Simulation summary

Compound  Symmetry  Case  Method  Result
Nb-Pd-Cu compound NbPd6Cu  Amm2  +1% biaxial strain in the (010) plane  r2SCAN  electronic DOS in a window of about ±0.4 eV centered on the Fermi energy 0.699 states/eV per atom; strain energy per atom 2.899 meV atom⁻¹; average in-plane stress (σxx + σyy)/2 (tensile > 0) 3.076 GPa
Sc2In4Te3S5  Pm  +1.5% shear strain between [100] and [010]  OFR2  electronic DOS in a window of about ±0.4 eV centered on the Fermi energy 0.323 states/eV per atom
tin mercury zinc sulfide SnHg2Zn3S6  C2  -  HSE06  electronic DOS in a window of about ±0.4 eV centered on the Fermi energy 0.105 states/eV per atom
Ge2SeS3  Pmc21  -  SG4  electronic DOS in a window of about ±0.4 eV centered on the Fermi energy 0.097 states/eV per atom
TiNb3S6Se2  R-3m  -  HSE06  electronic DOS in a window of about ±0.4 eV centered on the Fermi energy 0.360 states/eV per atom
TaMo3S2Se4Te2  P3m1  -  HSE06+D3(BJ)  electronic DOS in a window of about ±0.4 eV centered on the Fermi energy 0.231 states/eV per atom
tin platinum molybdenum selenide SnPt2MoSe8  P2/m  -  rev-vdW-DF2  electronic DOS in a window of about ±0.4 eV centered on the Fermi energy 0.423 states/eV per atom
Zr4S2Se5Te  P3m1  -0.5% biaxial strain in the (0001) plane  rev-vdW-DF2  electronic DOS in a window of about ±0.4 eV centered on the Fermi energy 0.216 states/eV per atom; strain energy per atom 0.524 meV atom⁻¹; average in-plane stress (σxx + σyy)/2 (tensile > 0) -0.651 GPa
HfZr2Pt4Ge2Si2  Immm  -  PBEsol  electronic DOS in a window of about ±0.4 eV centered on the Fermi energy 0.321 states/eV per atom; Voigt–Reuss–Hill shear modulus 84.71 GPa; Hill-averaged Young's modulus 221.8 GPa; Poisson's ratio (Voigt–Reuss–Hill average) 0.309; longitudinal sound velocity vl (polycrystalline) 4.974 km s⁻¹; transverse elastic wave velocity in the polycrystal 2.614 km s⁻¹
BaLuP2O8  P-3m1  -1% biaxial strain in the (0001) plane  HSE03+SOC  electronic DOS in a window of about ±0.4 eV centered on the Fermi energy 0.689 states/eV per atom; strain energy per atom 1.349 meV atom⁻¹; average in-plane stress (σxx + σyy)/2 (tensile > 0) -1.415 GPa
lanthanum palladium platinum silicide La4PdPt3Si4  C2  +2% biaxial strain in the (001) plane  PBEsol  electronic DOS in a window of about ±0.4 eV centered on the Fermi energy 0.677 states/eV per atom; strain energy per atom 8.669 meV atom⁻¹; average in-plane stress (σxx + σyy)/2 (tensile > 0) 3.167 GPa
chromium vanadium tungsten nitride CrV2WN4  P3m1  P3m1 order with 9% unlike pairs  MS0  electronic DOS in a window of about ±0.4 eV centered on the Fermi energy 0.572 states/eV per atom